Computed values

- Si(100)-(2×1) slab with one NH₂ at the same end of every dimer in a row and one H at the opposite end, C atom (bonded to 3 H and C; one of 3 alike) of intact adsorbed GaEt3, coverage 0.85 per nm²: r2SCAN ΔSCF on r2SCAN+rVV10 geometries (remark: not checked against measurements) C 1s core-level shift with respect to C bound to 3 H and one C in gas-phase triethylgallium -1.85 eV, initial-state part of the C 1s shift (relative to C bonded to 3 H and C in gaseous GaEt3) -0.65 eV, screening part of the C 1s XPS binding-energy shift relative to C bonded to 3 H and one C in gas-phase TEGa -1.20 eV
- Ru(0001), with a full layer of H in fcc hollows, C atom (in a molecule with no bond to the surface; bonded to H, 2 C and Hf; one of 5 alike) of intact adsorbed HfCp(NMe2)3, coverage 0.99 per nm²: RPBE ΔSCF on r2SCAN+rVV10 geometries (remark: not checked against measurements; at best metastable, as a reacted form is lower; the hole is probably overscreened in this small cell; a charge-transfer final state, so the main line may lie higher) core-level C 1s binding-energy shift (relative to C bonded to H, 2 C and Hf in gaseous HfCp(NMe2)3, after adding the adsorbate-free surface's work function) -0.37 eV
- hydroxylated α-Al₂O₃(0001) (15.3 bridging OH/nm²), C atom (in C4H10AlO4; bonded to H, O and 2 C) of the adsorbed product of the step O-AlMe(OiPr)* + O3 → O-Al(OiPr)(OOOMe)* (earlier: AlMe2(OiPr) monomer binds at O-H and loses Me as CH4), coverage 0.73 per nm²: PBEsol ΔSCF on r2SCAN+rVV10 geometries (remark: not checked against measurements; the product may have lower forms) C 1s binding energy shift relative to C bonded to H, O and 2 C in gas-phase AlMe2(OiPr) -1.71 eV
- β-Si₃N₄(0001) termination carrying 6.0 NH₂ + 6.0 NH per nm², C atom (in a molecule with no bond to the surface; bonded to 3 H and C; one of 3 alike) of intact adsorbed (3-aminopropyl)triethoxysilane, coverage 0.67 per nm²: PBEsol ΔSCF on r2SCAN+rVV10 geometries (remark: not checked against measurements) core-level C 1s binding-energy shift (relative to C bonded to 3 H and C in gaseous APTES) -0.88 eV
- OH-terminated m-HfO₂(1̄11) (terminal OH: 2.3 nm⁻², bridging OH: 2.3 nm⁻²), C atom (bonded to 2 H, and to O and Hf of the surface) of intact adsorbed CH2, coverage 0.76 per nm²: r2SCAN ΔSCF on r2SCAN+rVV10 geometries (remark: not checked against measurements; at best metastable, as a reacted form is lower; a bond of the surface opens) C 1s CLS relative to C coordinated to 4 H in an isolated CH₄ molecule -1.57 eV, initial-state contribution to the carbon 1s chemical shift from carbon with 4 bonded hydrogen neighbours in CH₄ vapour 0.99 eV, final-state contribution to the C 1s core-level shift relative to C bonded to 4 H in gas-phase CH₄ -2.56 eV
- α-cristobalite SiO₂(101) with 4.9 Q³ silanols/nm², C atom (bonded to 3 H and C; one of 6 alike) of intact adsorbed La(iPrCp)3, coverage 0.61 per nm²: r2SCAN ΔSCF on r2SCAN+rVV10 geometries (remark: not checked against measurements) core-level C 1s binding-energy shift (relative to C bonded to 3 H and C in gaseous La(iPrCp)3, a mean over 6 such atoms) -0.41 eV, initial-state part of the C 1s shift (relative to C bonded to 3 H and C in gaseous La(iPrCp)3, a mean over 6 such atoms) -0.04 eV, final-state (screening) part of the C 1s shift (relative to C bonded to 3 H and C in gaseous La(iPrCp)3, a mean over 6 such atoms) -0.37 eV
- 4H-SiC(11̄00)/SiO₂ interface structure, C atom (bonded to 1 H at 1.09 Å and 3 Si at 1.88 Å; bonded to the added H; 4.0 Å into the 4H-SiC from the interface) at interstitial H (charge +1; 2.9 Å into the 4H-SiC from the interface) in a stack: PBEsol ΔSCF on HSE06 geometries (remark: atoms' shifts narrowly missed their lab check; one small model of the interface) C 1s core-level shift (CLS) referenced to the average binding energy inside the 4H-SiC with the defect absent 0.84 eV, ΔE_init(C 1s) relative to the mean binding energy inside defect-free 4H-SiC 0.81 eV, screening contribution to the C 1s binding-energy shift, referenced to the average peak position inside the 4H-SiC without the defect 0.03 eV
- monoclinic ZrO₂(1̄11) hydroxylated to 4.5 bridged OH groups/nm², C atom (bonded to 3 C and Hf; one of 2 alike) of intact adsorbed Hf(MeCp)2Me(OMe), coverage 0.75 per nm²: r2SCAN ΔSCF on r2SCAN+rVV10 geometries (remark: not checked against measurements) core-level C 1s binding-energy shift (relative to C bonded to 3 C and Hf in gaseous Hf(MeCp)2Me(OMe)) -0.64 eV, initial-state part of the C 1s shift (relative to C bonded to 3 C and Hf in gaseous Hf(MeCp)2Me(OMe)) 0.34 eV, final-state (screening) part of the C 1s shift (relative to C bonded to 3 C and Hf in gaseous Hf(MeCp)2Me(OMe)) -0.98 eV
- 4H-SiC in P63mc, As on Si's site next to Ga on Si's site, 4H polytype, charge 0, on the Si site with 4 C at 1.88 to 1.89 Å and the Si site with 4 C at 1.89 to 1.90 Å, atom: C with 2 Si at 1.86 Å, 1 As at 1.89 Å and 1 Ga at 2.01 Å, 1.9 Å from the defect: HSE06 ΔSCF on r2SCAN geometries (remark: such values missed their lab check) C 1s XPS chemical shift vs. the equivalent site in the defect-free crystal 0.20 eV, C 1s core-level shift with respect to the site-averaged pristine bulk value 0.23 eV